Computed values

- Si-site C at the symmetric tilt grain boundary with (114) boundary plane and [1-10] tilt axis in C11b WSi2, substituting on the most compressed Si site, one solute atom per 0.82 nm²: r2SCAN (remark: not checked against measurements; the solute relaxes over 1 Å off that site) solute segregation energy, referenced to a substitutional site in bulk WSi2 (negative values favour segregation) -2.28 eV
- Si substituting for W at the coincidence interface of tetragonal WSi2(110) with Si-terminated 3C-SiC(111), substituting on the most compressed W site, one antisite atom per 0.71 nm², matched at 4:9 surface cells, rotated by 0.2°, SiC strained by -1.7% and -2.5%: r2SCAN (remark: not checked against measurements; an idealized interface, with no sites tried inside the SiC) solute segregation energy, referenced to a substitutional site in bulk WSi2 (negative values favour segregation) -2.40 eV
- Al substituting for Si at the tetragonal WSi2(110)/Ti-terminated TiN(111) coincidence interface, substituting on the most compressed Si site, one solute atom per 0.71 nm², matched at 4:9 surface cells, rotated by 0.2°, TiN strained by 1.2% and 0.4%: r2SCAN (remark: not checked against measurements; an idealized interface, with no sites tried inside the TiN) solute segregation energy, referenced to a substitutional site in bulk WSi2 (negative values favour segregation) 0.42 eV